Simulation summary

monoclinic Sc6SbAs3Se2 in C2, monoclinic / vdW-DF2 / D(E) averaged from about 0.4 eV below to about 0.4 eV above E_F: 0.477 states/eV per atom
tetragonal ScPt2Pd in P4/mmm, tetragonal / HSEsol / D(E) averaged from about 0.4 eV below to about 0.4 eV above E_F: 0.549 states/eV per atom
rhombohedral PtAu in R-3m, rhombohedral / r2SCAN+rVV10 / D(E) averaged from about 0.4 eV below to about 0.4 eV above E_F: 0.615 states/eV per atom
Ir6Zn3Al2Ga in Immm / PBEsol / D(E) averaged from about 0.4 eV below to about 0.4 eV above E_F: 0.314 states/eV per atom
orthorhombic CoGe2 in Cmce, orthorhombic / mBEEF / D(E) averaged from about 0.4 eV below to about 0.4 eV above E_F: 0.407 states/eV per atom
TiNb2Al9 in P-3m1 / PBEsol / D(E) averaged from about 0.4 eV below to about 0.4 eV above E_F: 0.556 states/eV per atom / modulus of rigidity (Hill average): 72.41 GPa / Young's modulus (Voigt–Reuss–Hill average): 181.9 GPa / highest phonon frequency at q = 0 for the cell used in the calculation: 351.8 1/cm / excess enthalpy over a mechanical mixture of Pm-3m TiAl3 and Pm-3m NbAl3: -1.775 meV atom⁻¹ / Voigt-Reuss-Hill Poisson ratio ν_VRH: 0.256
tetragonal RuTaO4 in I41md, tetragonal / AM05 / D(E) averaged from about 0.4 eV below to about 0.4 eV above E_F: 0.431 states/eV per atom / DOS spin polarization near E_F: -2.95 %
trigonal Pd9Ag2Au in P-3m1, trigonal / HSE06 / D(E) averaged from about 0.4 eV below to about 0.4 eV above E_F: 0.699 states/eV per atom / highest phonon frequency at q = 0 for the cell used in the calculation: 206.6 1/cm / excess enthalpy over a mechanical mixture of Pm-3m Pd3Ag and Pm-3m Pd3Au: -3.387 meV atom⁻¹
orthorhombic Sc6Ni2PdZn3 in Cmmm, orthorhombic / r2SCAN / D(E) averaged from about 0.4 eV below to about 0.4 eV above E_F: 0.641 states/eV per atom / modulus of rigidity (Hill average): 48.05 GPa / Young's modulus (Voigt–Reuss–Hill average): 123.7 GPa / highest phonon frequency at q = 0 for the cell used in the calculation: 258.3 1/cm / excess enthalpy over a mechanical mixture of P4/mmm Sc2PdZn and P4/mmm Sc2NiZn: 7.488 meV atom⁻¹ / Voigt-Reuss-Hill Poisson ratio ν_VRH: 0.287
monoclinic SnHfV2S8 in P2/m, monoclinic, fixed SnHfNb2S8 cell / BEEF-vdW / D(E) averaged from about 0.4 eV below to about 0.4 eV above E_F: 0.568 states/eV per atom / DOS spin polarization near E_F: 71.88 % / largest on-site spin moment: 1.221 μ_B
orthorhombic Hf3InN in Cmcm, orthorhombic / r2SCAN / D(E) averaged from about 0.4 eV below to about 0.4 eV above E_F: 0.460 states/eV per atom
orthorhombic MnW3B8 in Fmmm, orthorhombic / optB88-vdW (remark: not the ground state) / D(E) averaged from about 0.4 eV below to about 0.4 eV above E_F: 0.468 states/eV per atom / DOS spin polarization near E_F: 8.21 % / largest on-site spin moment: 3.019 μ_B
cubic In4Bi3N in P-43m, cubic / r2SCAN / D(E) averaged from about 0.4 eV below to about 0.4 eV above E_F: 0.453 states/eV per atom
tetragonal Cd3HgTl4Cl4 in I-42m, tetragonal, (001) plane strained biaxially by -1.2% / PBEsol / D(E) averaged from about 0.4 eV below to about 0.4 eV above E_F: 0.111 states/eV per atom / E(ε) − E(0): 1.147 meV atom⁻¹ / average in-plane normal stress (+ tensile, − compressive): -0.521 GPa
trigonal Ti4V2CN5 in P3m1, trigonal / r2SCAN / D(E) averaged from about 0.4 eV below to about 0.4 eV above E_F: 0.425 states/eV per atom
tetragonal Cs2ZnCl5 in P4/mmm, tetragonal / r2SCAN+SOC / D(E) averaged from about 0.4 eV below to about 0.4 eV above E_F: 1.180 states/eV per atom